DFT results

sapphire (Al2O3), Y-vacancy pair (Y_Al–V_Al), charge 0, spin 1/2, about C1 symmetry, nucleus: O with 3 Al at 1.87 to 1.98 Å, with the most spin by r2SCAN on HSE06 geometries (remark: a lower, rearranged state exists; in a test radical the isotropic part was over 25% off the all-electron value) → Fermi contact hyperfine coupling a_iso of ¹⁷O -94.7 MHz, ¹⁷O dipolar hyperfine coupling T (A∥ = a_iso + 2T) -112 MHz
m-HfO2, substitutional Tc impurity at the Hf site, charge -1, spin 1, about C1 symmetry, nucleus: O with 1 Tc at 2.00 Å and 2 Hf at 2.04 to 2.07 Å, 2.0 Å from the atom with the most spin by DD-PBE0 on HSE06 geometries → Fermi contact hyperfine coupling a_iso of ¹⁷O -1.21 MHz, ¹⁷O dipolar hyperfine coupling T (A∥ = a_iso + 2T) -3.36 MHz, ¹⁷O quadrupolar coupling constant C_Q -2.33 MHz, N↑ − N↓ in the atom's Voronoi cell 0.065 electrons
m-ZrO2, Nb-H pair (Nb_Zr–H_i), charge -1, spin 1/2, about C1 symmetry, nucleus: O with 3 Zr at 2.13 to 2.23 Å and 1 Nb at 2.24 Å, 2.24 Å from the atom with the most spin by PBEsol on HSE06 geometries → Fermi contact hyperfine coupling a_iso of ¹⁷O 0.89 MHz, ¹⁷O dipolar hyperfine coupling T (A∥ = a_iso + 2T) -3.08 MHz, ¹⁷O quadrupolar coupling constant C_Q -1.36 MHz, N↑ − N↓ in the atom's Voronoi cell 0.029 electrons
HfZrO4 [Pc], N on O's site next to Sc on Hf's site, polar orthorhombic phase, Hf and Zr in alternate (001) planes, charge +3, spin 1/2, on the O site with 2 Hf and 1 Zr at a mean 2.11 Å, about C1 symmetry, nucleus: O with 2 Hf at 2.10 to 2.35 Å and 2 Zr at 2.22 to 2.23 Å, 3.61 Å from the atom with the most spin by PBEsol on HSE06 geometries → Fermi contact hyperfine coupling a_iso of ¹⁷O -3.25 MHz, ¹⁷O dipolar hyperfine coupling T (A∥ = a_iso + 2T) -2.04 MHz, ¹⁷O quadrupolar coupling constant C_Q 0.83 MHz, N↑ − N↓ in the atom's Voronoi cell 0.013 electrons